Calculated properties

When Cu on Zn's site next to F on O's site in wurtzite ZnO (P63mc) (charge +1, spin 1/2, about Cs symmetry, nucleus: Zn with 4 O at 1.96 to 1.97 Å, 3.32 Å from the atom with the most spin, mean of 2 alike) is calculated with HSE (remark: the isotropic part lacks core polarization), the isotropic part of the zinc-67 hyperfine coupling is -1.29 MHz and the ⁶⁷Zn anisotropic hyperfine constant b (A∥ = a + 2b) is 0.24 MHz.